DFT-PBE predicts that FeB-type MnB has a density of states within about 0.2 eV of the Fermi energy of 0.516 states/eV per atom, a spin polarisation near the Fermi level of 28.92 % and a highest spin moment of any atom of 1.895 μB.
DFT-PBE predicts that TiTaCAl in R3m has a density of states within about 0.2 eV of the Fermi energy of 0.328 states/eV per atom and a ⟨v_F⟩ of 3.640 10⁵ m/s.
DFT (LDA) predicts that the (10-11) surface of GeSb2Te4 in R-3m (3.8 Å film) has a density of states within about 0.2 eV of the Fermi energy of 0.491 states/eV per atom.
RPBE gives a (11-20) slab of Li2F in P-3m1 (5.8 Å thick layer) a density of states within about 0.2 eV of the Fermi energy of 0.153 states/eV per atom.
optB88-vdW gives the (100) surface of Ti5C2N3 in C2/m (13.4 Å film) (remark: doubtful: the k-mesh, or the interpolation on it, may be too coarse) a density of states within about 0.2 eV of the Fermi energy of 0.321 states/eV per atom.
DFT-PBE predicts that a (100) slab of Ir3Rh in I4/mmm (7.6 Å thick layer) has a density of states within about 0.2 eV of the Fermi energy of 1.579 states/eV per atom.
PW91 gives the (111) surface of Ni in Fm-3m (6.0 Å film) a density of states within about 0.2 eV of the Fermi energy of 1.960 states/eV per atom, a spin polarisation near the Fermi level of -82.95 % and a highest spin moment of any atom of 0.683 μB.
DFT-PBEsol predicts that the (010) surface of Hf2CuAl3 in Cm (4.3 Å film) has a density of states within about 0.2 eV of the Fermi energy of 0.847 states/eV per atom.